formula, symmetry, theory, result
C15H13KN2OS2, P-1, r2SCAN+rVV10, B0 12 GPa
Au3Mg, No. 194, DFT (r2SCAN), total DOS at the Fermi energy calculated with SOC 0.26 per eV per atom